Calculated properties

We ran DFT (r2SCAN) on the point defect Al_Cd (site 2 of 6) in Cd1 O1 [P3m1, #156] (sublattice concentration 1/24) and found that its a-axis length is 3.592 Å, its lattice parameter c is 17.17 Å, its average distance from the impurity site to the 4 nearest atoms is 1.808 Å and its lattice volume change on a per-atom basis is -1.877 %.